First-principles data

sodium peroxide (NaO) in P6_3/mmc, no. 194 / PBEsol+D3(BJ) (remark: doubtful) / D(E) averaged from about 0.4 eV below to about 0.4 eV above E_F 1.730 states/eV per atom